- a free-standing (101) film of 8 cation layers cut from polar orthorhombic (Pca21) Hf0.5Zr0.5O2, polar axis c, Hf and Zr in alternate planes, at +3% biaxial strain, bare: r2SCAN+rVV10 (remark: not checked against measurements; it may have no barrier to the lower form; only metastable) cation layer 7 effective coordination number (layers numbered from the +P face) 5.6, cation layer 8 effective coordination number (layers numbered from the +P face) 4.7
- gas-phase reaction Co(dmae)2 → Co(dmae) + dmae, dmae: 2-dimethylaminoethoxo: a collision-limit estimate on PBE0-D3(BJ) (remark: not checked against measurements) upper bound on log10(k∞/s⁻¹) at 200 °C -26.3, upper bound on log10(k∞/s⁻¹) at 300 °C -17.7, upper bound on log10(k∞/s⁻¹) at 400 °C -11.8
- otherwise H-covered Si(001)-2×1, with its top layer of Ge, band of the symmetric stretch of H bonded to B and Ge (mixed with the antisymmetric stretch of H bonded to B and Ge; one mode per cell) at the reacting site after the step B2H6(g) → BH3* + BH3(g) (at the two atoms of one dimer (bare Ge and bare Ge)), 2.4 nm² surface cell: r2SCAN+rVV10 (remark: the product may have lower forms) proportion of the band due to the named motion 72 %
- product complex of the gas-phase ligand exchange RhCp(CO)2 + AlH3 → RhH(CO)2 + AlH2Cp, singlet state: ωB97X-D3(BJ) Al–C separation for the bond created by the reaction 2.12 Å, Mayer bond order (MBO) of the Al–C bond created during the reaction 1.62
- monoclinic HfO2 in P21/c, Zr on Hf's site next to interstitial H, charge -1, atom: O with 3 Hf at 2.09 to 2.29 Å and 1 Zr at 2.26 Å, 2.2 Å from the defect: HSE06 ΔSCF on r2SCAN geometries (remark: such values missed their lab check) O 1s BE shift referenced to the same crystallographic site in the pristine host -0.59 eV, O 1s core-level binding energy shift relative to the average over O sites in the perfect crystal -0.33 eV
- transition structure for the gas-phase insertion reaction between GeCl4 and SiCl2 to give GeCl3SiCl3, on the singlet potential energy surface: ωB97X-D3(BJ) modulus of the imaginary frequency ω‡ 219 cm-1, Hirshfeld charge of the first reactant fragment -0.05 e
- H-precovered 4H-SiC(000-1) surface with bilayer steps, bare only where the reaction needs open sites, reaction PH3(g) → PH2* + H* (dissociative adsorption) at two neighbouring atoms of a step's edge (bare Si and bare Si), 2.62 nm² supercell: transition-state theory on r2SCAN+rVV10 (remark: this method missed its lab check on barriers; a barrierless path may exist; a spin crossing wasn't calculated) log10 k_ads→TS (k in s⁻¹) at 1100 °C 12.4, log10 k_ads→TS (k in s⁻¹) at 1350 °C 12.5, log10 k_ads→TS (k in s⁻¹) at 1600 °C 12.6
- CH2CHCHCH2* dissociation to CH2CHCHCH* + H* at the (110) surface of molybdenum: r2SCAN+rVV10//rev-vdW-DF2 (remark: not checked against measurements) reaction energy with each species adsorbed separately -0.48 eV